Computed values

- Pt2Si on Si(110), with segregated Sb: r2SCAN with HSE06 band edges (remark: this method failed its lab check) n-type Schottky barrier 0.55 eV, p-type Schottky barrier 0.56 eV